Computed values

Task: estimate the r2SCAN+rVV10 result for C9H7NO (P21/c, monoclinic).
Answer: shortest H–O distance 1.00 Å, shortest C–H distance 1.08 Å, shortest C–N distance 1.16 Å and shortest C–C distance 1.36 Å

Task: estimate the r2SCAN meta-GGA result for Fe5Hf6Ir (Cmmm, orthorhombic).
Answer: shortest Hf–Fe distance 2.71 Å and shortest Hf–Ir distance 2.76 Å

Q: What does r2SCAN+rVV10 give for C14H13AuCl2N4O2 (P-1, triclinic)?
A: The shortest N–H distance is 1.01 Å, the shortest C–H distance is 1.08 Å, the shortest C–O distance is 1.23 Å, the shortest C–N distance is 1.33 Å, the shortest Au–N distance is 2.01 Å and the shortest Au–Cl distance is 2.29 Å.

Task: estimate the r2SCAN+rVV10 result for Ba2SnTe3 (P-3m1, trigonal).
Answer: shortest Sn–Te distance 3.27 Å and shortest Ba–Te distance 3.47 Å

Q: What does r2SCAN meta-GGA give for AgIn2Ir2La5 (P4/mbm, tetragonal)?
A: The shortest La–Ir distance is 2.82 Å, the shortest Ir–In distance is 3.04 Å and the shortest La–Ag distance is 3.30 Å.

Q: What does r2SCAN meta-GGA give for CuRh5Zn6 (Immm, orthorhombic)?
A: The shortest Rh–Zn distance is 2.53 Å and the shortest Cu–Zn distance is 2.59 Å.

Q: What does r2SCAN meta-GGA give for Ti6NiSb2 (P-62m)?
A: The shortest Ti–Ni distance is 2.44 Å and the shortest Ti–Sb distance is 2.82 Å.

Q: What does r2SCAN meta-GGA give for Ba2O10P2Pu (C2/m, monoclinic)?
A: The shortest P–O distance is 1.52 Å, the shortest Pu–O distance is 1.75 Å and the shortest Ba–O distance is 2.67 Å.

Q: What does r2SCAN+rVV10 give for Cu2O5Ru (P4mm, tetragonal)?
A: The shortest Ru–O distance is 1.65 Å and the shortest Cu–O distance is 1.92 Å.

Task: estimate the r2SCAN meta-GGA result for Al4Sc5Ti (P4/mmm, tetragonal).
Answer: shortest Sc–Al distance 2.92 Å and shortest Sc–Ti distance 3.02 Å

Q: What does r2SCAN meta-GGA give for Ba2AcPaN4 (P2/m)?
A: The shortest Pa–N distance is 2.23 Å, the shortest Ac–N distance is 2.66 Å and the shortest Ba–N distance is 2.84 Å.

Task: estimate the r2SCAN meta-GGA result for Cs2CuO4Pd (Amm2, orthorhombic).
Answer: shortest Cu–O distance 1.82 Å, shortest Pd–O distance 1.97 Å and shortest Cs–O distance 2.96 Å

Q: What does r2SCAN meta-GGA give for Ir2PtRh (R3m, rhombohedral)?
A: The shortest Ir–Ir distance is 2.68 Å, the shortest Rh–Ir distance is 2.68 Å and the shortest Pt–Pt distance is 2.73 Å.

Task: estimate the r2SCAN meta-GGA result for Al4AuY5 (P4/mmm, tetragonal).
Answer: shortest Y–Au distance 3.10 Å and shortest Y–Al distance 3.11 Å

Task: estimate the r2SCAN meta-GGA result for Br2Nb2SSe (Imm2, orthorhombic).
Answer: shortest Nb–S distance 2.37 Å, shortest Nb–Se distance 2.52 Å and shortest Nb–Br distance 2.81 Å

Task: estimate the r2SCAN+U+rVV10 result for Na2CeMnCl8 (P2/m).
Answer: shortest Mn–Cl distance 2.39 Å, shortest Ce–Cl distance 2.60 Å and shortest Na–Cl distance 2.69 Å

Q: What does r2SCAN+U give for CuF4K2 (I4/mmm, tetragonal)?
A: The shortest Cu–F distance is 1.91 Å and the shortest K–F distance is 2.61 Å.

Task: estimate the r2SCAN meta-GGA result for Nb2Co2AlBi (I-42d).
Answer: shortest Nb–Co distance 2.44 Å, shortest Co–Al distance 2.50 Å and shortest Co–Bi distance 2.61 Å

Task: estimate the r2SCAN+U result for O24P6Ti3V2W (R3, rhombohedral).
Answer: shortest P–O distance 1.50 Å, shortest Ti–O distance 1.87 Å, shortest W–O distance 2.07 Å and shortest V–O distance 2.16 Å

Q: What does r2SCAN+U give for Ba2CeMoO6 (I4/m, tetragonal)?
A: The shortest Mo–O distance is 2.01 Å, the shortest Ce–O distance is 2.21 Å and the shortest Ba–O distance is 2.83 Å.

Task: estimate the r2SCAN meta-GGA result for Rb2SnO2S (Cmcm).
Answer: shortest Sn–O distance 2.06 Å, shortest Sn–S distance 2.37 Å and shortest Rb–O distance 2.97 Å

Task: estimate the r2SCAN meta-GGA result for Ni2Pt (Cmcm, orthorhombic).
Answer: shortest Ni–Ni distance 2.53 Å and shortest Ni–Pt distance 2.54 Å

Q: What does r2SCAN meta-GGA give for Ga2Rh5SbY2 (P4/mbm, tetragonal)?
A: The shortest Rh–Ga distance is 2.46 Å, the shortest Y–Ga distance is 2.79 Å and the shortest Rh–Sb distance is 2.80 Å.

Task: estimate the r2SCAN meta-GGA result for C3Mo2Pr2 (P21/c, monoclinic).
Answer: shortest Mo–C distance 1.98 Å and shortest Pr–C distance 2.60 Å